Calculated properties

compound, symmetry, system, functional, remark, result
ZnIrHf2, "P4/mmm, no. 123", -, r2SCAN meta-GGA, -, magnitude of e²qQ/h at the Ir site 321 MHz; highest NQR transition frequency for Ir 161 MHz
Nd2Ti2O5S2, I4/mmm, Nb on Ti's site, r2SCAN with HSE06 band edges, further charges may be stable; 4f levels left out, (+/0) CTL above the VBM 2.02 eV; (+/0) CTL below the CBM 0.00 eV
a-Nb0.7Al0.3O2.2/GaN heterojunction, -, -, r2SCAN with hybrid band edges, a learned potential made the glass; this method missed its lab check, hole tunneling barrier 1.421 eV
K3P6N11, P4132, interstitial Cu, DD-RSH-CAM, -, (+/-) CTL below the CBM 1.94 eV
Ga2Pt2ThLi, "P-3m1, no. 164", -, r2SCAN meta-GGA, -, electric field gradient V_zz at Pt 17.7 ×10²¹ V/m²
Ca2TiIrO6, P21/c, -, r2SCAN meta-GGA, -, electric field gradient V_zz at Ir -3.87 ×10²¹ V/m²; Ir-site field-gradient asymmetry parameter 0.68; magnitude of e²qQ/h at the Ir site 76.3 MHz; highest NQR transition frequency for Ir 41.0 MHz
SnAgAu2, "Pmmn, no. 59", -, r2SCAN meta-GGA, -, electric field gradient V_zz at Au -7.02 ×10²¹ V/m²; Au-site field-gradient asymmetry parameter 0.39; magnitude of e²qQ/h at the Au site 92.8 MHz; highest NQR transition frequency for Au 47.6 MHz; Ag-site field-gradient asymmetry parameter 0.40
ZnMgCaF6, "P-31c, no. 163", "V_Zn^×, Zn-rich", r2SCAN meta-GGA, "ends as Mg on Zn's site, 4.9 Å from a vacancy of Mg", defect formation enthalpy ΔH_f 9.0 eV
scandium orthoaluminate (ScAlO3), "P2_1/m, no. 11", mobile electrons, HSE06 with spin–orbit coupling, -, "S (600 K, doping 1e+18 cm⁻³) -722 μV K⁻¹; S (600 K, doping 1e+19 cm⁻³) -524 μV K⁻¹; S (600 K, doping 1e+20 cm⁻³) -328 μV K⁻¹; S (600 K, doping 1e+21 cm⁻³) -148 μV K⁻¹"
Sn8AuLa2, "P4/mmm, no. 123", 197Au Mössbauer spectroscopy, r2SCAN meta-GGA, -, Au quadrupole splitting 0.34 mm/s; electric field gradient V_zz at Au 3.20 ×10²¹ V/m²; Au-site field-gradient asymmetry parameter 0.00
MnPd(001) [P4/mmm] on a PrSF(001) [P4/nmm] substrate, -, -, r2SCAN+rVV10, -, interfacial dipole -0.21 eV
FeYCsS3, "P2_1/m, no. 11", -, r2SCAN+rVV10 shifted to the HSE06 gap, -, birefringence at 589 nm 0.925
IrPtB, Fdd2, -, r2SCAN meta-GGA, -, electric field gradient V_zz at Ir -11.9 ×10²¹ V/m²; Ir-site field-gradient asymmetry parameter 0.81; magnitude of e²qQ/h at the Ir site 234 MHz; highest NQR transition frequency for Ir 129 MHz; electric field gradient V_zz at Pt 4.36 ×10²¹ V/m²; Pt-site field-gradient asymmetry parameter 0.81
dicesium cerium hexachloride (Cs2CeCl6), "P-3m1, no. 164", -, r2SCAN with spin–orbit coupling, "The undoped crystal's own electrons and holes change the coefficient by 10 μV/K or more up to 10¹⁹ per cm³ at 900 K, and the second set's often at heavier doping and lower temperature too. Those values, of which some even have their sign reversed, hang on the gap, and on giving electrons and holes the same relaxation time. r2SCAN usually makes a gap too narrow. HSE06 gives these bands a gap of 3.09 eV; The electrons are so heavy that they may hop rather than move in bands, which the calculation assumes", S_undoped(900 K) 1101 μV K⁻¹
TiNiPd6, P4/mmm, -, r2SCAN with spin–orbit coupling, -, magnetocrystalline anisotropy energy per unit volume -0.18 MJ/m³; magnetic anisotropy energy (MAE) -0.13 meV per magnetic atom
CoMn3, "P4/mmm, no. 123", -, r2SCAN with spin–orbit coupling, -, Co orbital moment for magnetization along the c axis 0.050 Bohr magnetons; orbital magnetic moment of cobalt with spins along the a axis 0.050 Bohr magnetons
UNp2O6, Immm, -, r2SCAN shifted to the HSE06 gap, -, α_dir(589 nm) 40 per μm
alpha-quartz silicon dioxide, "P3_221, no. 154", Al_Si–C_O, HSE06 hybrid DFT, -, metastable (2+/+) CTL above the VBM 1.92 eV; metastable (2+/+) CTL below the CBM 5.89 eV
Mn2FeGe5, P-4n2, -, r2SCAN meta-GGA, -, Fe-site field-gradient asymmetry parameter 0.50
InZn2Ti3, "P4/mmm, no. 123", -, r2SCAN meta-GGA, -, Néel temperature 186 K; Curie–Weiss temperature 187 K; maximum spin-wave velocity 13 km/s
zinc(II) oxide (ZnO), -, Cr_Zn, r2SCAN with HSE06 band edges, further charges may be stable, "zero-phonon line for hole capture in charge state +1 1.78 eV; structural relaxation energy after a defect of charge +1 captures a hole 0.95 eV; ⟨ħω⟩ (h⁺ capture, initial q = +1) 64 meV; lower bound on the Huang–Rhys factor S for hole capture in charge state +1 14.8; classical hole capture barrier (q = +1) 0.18 eV; peak emission energy E_em for hole capture at charge +1 (if radiative) 0.84 eV"
zinc(II) sulfide (ZnS), "P3m1, no. 156", hole transport, HSE06 with spin–orbit coupling, -, "S (600 K, doping 1e+18 cm⁻³) 656 μV K⁻¹; S (600 K, doping 1e+19 cm⁻³) 458 μV K⁻¹; S (600 K, doping 1e+20 cm⁻³) 267 μV K⁻¹"
vacancy-ordered double perovskite cesium hexaiodoplatinate, -, hole transport, HSE06 with spin–orbit coupling, -, peak τ-scaled power factor σS²/τ at 300 K 17 ×10¹⁰ W/(m K² s); peak τ-scaled power factor σS²/τ at 600 K 42 ×10¹⁰ W/(m K² s); peak τ-scaled power factor σS²/τ at 900 K 55 ×10¹⁰ W/(m K² s)
SnFe3Zr2, "P6_3/mmc, no. 194", -, r2SCAN with spin–orbit coupling, -, Zr orbital moment for magnetization along the c axis -0.023 Bohr magnetons; Fe orbital moment for magnetization along the c axis 0.055 Bohr magnetons; orbital magnetic moment of zirconium with spins along the a axis -0.032 Bohr magnetons; orbital magnetic moment of iron with spins along the a axis 0.066 Bohr magnetons